DFT results

| formula | space group | case | method | energy of formation [eV] |
|---|---|---|---|---|
| Mg3Al2Se6 | R3 | neutral Al interstitial, 33-atom cell, from the pure elements | r²SCAN | 2.19 |